DFT results

We ran r2SCAN meta-GGA on RuSi (ruthenium monosilicide) in P2₁/c and found that its heat of formation is -0.58 eV/atom. In experiments on RuSi (phase not stated), the formation enthalpy is -67 kJ/mol, or -0.347 eV/atom (298 K).